First-principles data

Formula & Space group & Theory & Atomic volume [Å^3/atom] \\
\hline
trigonal Al$_{2}$W$_{3}$(PO$_{4}$)$_{2}$S$_{6}$ & No. 150 & r2SCAN+rVV10 & 16.2 \\
monoclinic LaBi$_{5}$O$_{9}$ & No. 8 & r2SCAN+rVV10 & 16.5 \\
rhombohedral TlGe$_{2}$PTe$_{4}$ & No. 160 & r²SCAN & 28.8 \\
hexagonal GaAl$_{2}$As$_{3}$ & No. 186 & r2SCAN+rVV10 & 22.6 \\
tetragonal BePt$_{4}$S$_{5}$ & No. 119 & r²SCAN & 17.8 \\
tetragonal Bi$_{2}$Th$_{2}$O$_{6}$Se & No. 139 & HSE06 & 16.4 \\
tetragonal Tl$_{3}$PbZrSe$_{4}$I & No. 76 & r2SCAN+rVV10 & 30.7 \\
orthorhombic LiCu$_{2}$O$_{3}$ & No. 71 & r2SCAN+U+rVV10 & 8.7 \\
Ca4CrV3O12 & P-1 & r²SCAN & 10.6 \\
triclinic Ca$_{2}$TiSnSi$_{2}$O$_{10}$ & No. 2 & HSE06 & 11.9 \\
trigonal WBSe$_{3}$ & No. 156 & r2SCAN+rVV10 & 18.9 \\
monoclinic Ge$_{2}$As$_{2}$Te$_{5}$ & No. 8 & r2SCAN+rVV10 & 27.6 \\
orthorhombic NiMn$_{2}$N$_{3}$ & No. 71 & r²SCAN & 8.9 \\
trigonal Ga$_{3}$AlSe$_{4}$ & No. 156 & r²SCAN & 25.7 \\
rhombohedral TlTbSe$_{2}$ & No. 166 & r2SCAN+rVV10 & 28.6 \\
monoclinic Cr$_{3}$Rh$_{2}$O$_{12}$ & No. 14 & r2SCAN+U & 13.8 \\